{"compound": "(101)-oriented α-cristobalite SiO₂ with a single-silanol surface concentration of 4.9 × 10¹⁴ cm⁻²", "system": "C atom (in C9H17N2O3Zr; bonded to H, 2 C and Zr; one of 5 alike) of the adsorbed product of the step O-Zr(C5H5)(NMe2)2* + O3 → O-Zr(C5H5)(NMe2)(NMeCH2-OOOH)* (earlier: ZrCp(NMe2)3 binds at O-H and loses NMe2 as HNMe2), coverage 0.61 per nm²", "method": "PBEsol ΔSCF on r2SCAN+rVV10 geometries", "remark": "not checked against measurements; the product may have lower forms", "core-level C 1s binding-energy shift (relative to C bonded to H, 2 C and Zr in gaseous ZrCp(NMe2)3) [eV]": 0.33}